Au3InSbBi (P2_1/m, no. 11) / GGA-PBEsol / shortest distance between two atoms: 2.744 Å
CuAu6 (I4/mmm, no. 139) / HSE (remark: doubtful: the cells may differ in a second way, such as a distortion that only some of them made, so their differences needn't come from the stated change) / density of states within about 0.4 eV of the Fermi level: 0.246 states/eV per atom
ReSTe (P-1, no. 2) / r2SCAN+D3(BJ) / energy of formation: -0.4 eV/atom
Al5NAs4 (Cm) / r²SCAN / volume: 20 Å³/atom
Nb8Ta3 (C2/m, no. 12), (001)-oriented surface, thickness t = 12.4 Å / r²SCAN / work function: 3.8 eV
Sn2Ge9Si (P3m1, no. 156), Al(Sn) defect (site 1 of 2), site fraction 1/8 / GGA-PBEsol (remark: doubtful: the moment doesn't fit the electron count, so bands are partly filled on this k-mesh) / net spin moment of the cell: 0.524 μB / largest spin moment on one atom: 0.024 μB
ordered AgBr0.5Cl1.5 (Pm, no. 6), 2D sheet, number of layers: 3 / DFT-LDA (remark: doubtful) / work function: 7.0 eV
Sn2AuPd9 (P4/mmm, no. 123), Vac(Pd)^{0} defect (site 1 of 4), supercell size: 24 atoms, reference: pure elements / MS1 (remark: doubtful: it includes the strain energy of another functional's geometry) / defect formation energy: 1.3 eV
Ga6Ge5 (R-3c), Al substituting for Ga, 1 in 36 / MACE-MPA-0 (machine-learned potential) / substitution energy: 0.0 eV
NiYP2 (I-4m2, no. 119), (100)-oriented surface, thickness t = 5.7 Å / OFR2 / density of states within about 0.2 eV of the Fermi level: 0.576 states/eV per atom
RhClI2 (C2/m, no. 12), 2D sheet, 1-layer slab / rVV10 / mean electron mass: 1.79 m_e
Al7Ag (Fm-3m, no. 225), Pd(Ag) defect, site fraction 1/4 / HSE / density of states within about 0.4 eV of the Fermi level: 0.305 states/eV per atom
Ca6SeTe4S (C2/m, no. 12) / r²SCAN / volume: 30 Å³/atom
Zr3ScY2N6 (C2/m, no. 12), (010)-oriented surface, thickness t = 14.7 Å / DFT-LDA / work function: 2.9 eV
Zr3AlC2 MAX phase (P63/mmc), Ta substituting for Zr (3-fold site), 1 in 24 / r²SCAN / substitution energy: 0.2 eV
Y4SbP2Bi (P4/mmm) / LAK (remark: doubtful: it includes the strain energy of another functional's geometry) / energy of mixing from Y4Sb3Bi and Y4P3Bi in the Pm-3m structure: 59.43 meV/atom
Y2S2Se (Immm, no. 71), (100)-oriented surface, thickness t = 12.0 Å / rev-vdW-DF2 / ionization energy: 5.0 eV
CrFrSe2 (R3m, no. 160) / r2SCAN+SOC / mean electron mass: 0.43 m_e
Ge2C (I-4m2), (100) surface, 7.0 Å film / HSE (remark: doubtful: it includes the strain energy of another functional's geometry) / surface energy: 1.4 J/m2
Sn4InTl3Ti4 (Cm, no. 8) / GGA-PBEsol / density of states within about 0.4 eV of the Fermi level: 0.621 states/eV per atom
Co3Cu (P-6m2) / EAM (force field) / elastic constant C44: 56.77 GPa / Poisson's ratio (Hill average): 0.327
NiTaP (Pnma, no. 62), (010)-oriented surface, thickness t = 7.1 Å / HISS+SOC / density of states within about 0.2 eV of the Fermi level: 0.368 states/eV per atom
MoNbSe2Te2 (Cm, no. 8), 2D sheet, 1-layer slab / r2SCAN+D3(BJ) / density of states within about 0.2 eV of the Fermi level: 0.641 states/eV per atom
MoV2Si (P4_2/mmc, no. 131), Cr(V) defect, site fraction 1/16 / GGA-PBEsol (remark: doubtful: the average over energy may be far from the value at the Fermi level itself, and can even change the other way) / density of states within about 0.4 eV of the Fermi level: 0.709 states/eV per atom